Al1 Ga3 N3 P1 (No. 8) by r²SCAN → ΔE$_f$ -0.59 eV atom⁻¹
AlInP6O18 (P1) by PBE → average electron effective mass 0.73 m0